DFT results

Within r2SCAN+rVV10, SnPbSi₂Te₆ (P312) is found to have a cell volume per atom of 32.7 Å³/atom.